First-principles data

| formula | space group | theory | absorption cross section per particle volume (C_abs/V) for a small sphere immersed in water, 400 to 700 nm [μm²/μm³] | absorption cross section per particle volume (C_abs/V) for a small sphere immersed in water, 700 to 1350 nm [μm²/μm³] |
|---|---|---|---|---|
| Y6SnTe3Se2 | No. 12 | r²SCAN+rVV10 | 19 | 17 |
| Fe3Al | No. 166 | DFT (r2SCAN) | 18 | 4.6 |